LDA predicts that antimony on the selenium site (SbSe) (site 4 of 4) in trigonal S2Se4Zr3 (space group P3m1) (1 in 16) (remark: doubtful: it includes the strain energy of another functional's geometry) has a substitutional energy of 2.25 eV.